[r²SCAN] Mg2PtBi [P4/mmm]: E_form = -0.49 eV atom⁻¹
[r²SCAN+U+rVV10] monoclinic GdCrI6 [C2]: volume per atom = 39.0 Å³ per atom